We ran GGA-PBEsol on the (100) surface of K2NaNbO4 [I-4] (14.3 Å film) and found that its ionization energy is 5.52 eV.